Calculated properties

Q: What does PET-OMat-S (machine-learned potential) give for wurtzite AlN (space group P6₃mc, No. 186)?
A: The Voigt–Reuss–Hill shear modulus is 123.1 GPa, the VRH Young's modulus is 303.5 GPa, the single-crystal elastic constant C11 is 375.5 GPa, the single-crystal elastic constant C12 is 124.7 GPa, the single-crystal elastic constant C13 is 85.71 GPa and the single-crystal elastic constant C33 is 363.3 GPa.
Experiment gives AlN (P63mc) a shear modulus of 137 GPa (ceramic, 298 K, hot-pressed), a Young's modulus of 300 GPa (ceramic, 95% purity, zero open porosity), a C11 of 410 GPa (wurtzite, 300 K), a C12 of 148.5 GPa (single crystal, ultrasonic pulse-echo), a C13 of 100 GPa (wurtzite, 300 K) and a C33 of 395 GPa (wurtzite).

Task: estimate the LDA result for In₂TlScI₆ (space group Fm3̄m, No. 225) (at a pressure of 8 GPa).
Answer: cell volume per atom 33.5 Å³/atom

Task: estimate the PBE result for Pb6S5Se (space group P-6m2).
Answer: CBM effective mass 0.29 m_e

Task: estimate the HSEsol result for Sn₃PtS₈ (space group P3̄m1, No. 164).
Answer: theoretical Eg (direct) 2.014 eV

Q: What does GLLB-SC give for Pb₃PtS₈ (space group R3̄m, No. 166)?
A: The CBM effective mass is 0.65 m_e.

Task: estimate the r2SCAN result for a sheet of W2Mo2S5Se3 (+3.6% uniaxial strain in its plane, at right angles to a shortest lattice vector).
Answer: hole effective mass mh* harmonically averaged over directions 2.029 m_e, strain energy per atom 14.41 meV/atom and in-plane uniaxial stress (+ tensile, − compressive) 4.205 N/m

Task: estimate the PBE result for Ga₂AlBAs₄ (space group Pm, No. 6) (at a pressure of 3 GPa).
Answer: first-shell B bond distance (max.) 2.216 Å and relative volume variation -3.676 %

Task: estimate the HSE06@PBE result for In₂AlGaO₆ (space group R3, No. 146) (-3% equibiaxial strain in (0001)).
Answer: theoretical Eg (direct) 3.766 eV